TaNbCN (P4/mmm), +2.4% biaxial strain in the (001) plane by LAK -> near-Fermi-level density of states (DOS, window half-width ≈ 0.2 eV) 0.424 states/eV per atom, ⟨vF⟩ 8.474 10⁵ m/s, E(ε) − E(0) 26.46 meV/atom, average in-plane stress (σxx + σyy)/2 (tensile > 0) 15.54 GPa
CrNbS4, sheet, on the lattice of CrNbSe4 by PBEsol -> near-Fermi-level density of states (DOS, window half-width ≈ 0.2 eV) 0.396 states/eV per atom, spin polarisation near the Fermi level 49.27 %, maximum local spin moment 2.539 μ_B
B1 lanthanum bismuthide by RPBE -> near-Fermi-level density of states (DOS, window half-width ≈ 0.2 eV) 0.124 states/eV per atom
delta-vanadium nitride, in the VO lattice by LDA -> near-Fermi-level density of states (DOS, window half-width ≈ 0.2 eV) 0.863 states/eV per atom, ⟨vF⟩ 4.361 10⁵ m/s, maximum local spin moment 0.000 μ_B